Mo3Al8 in C2/m, (100) surface, 9.0 Å film
functional: r²SCAN
surface energy: 2.44 J/m2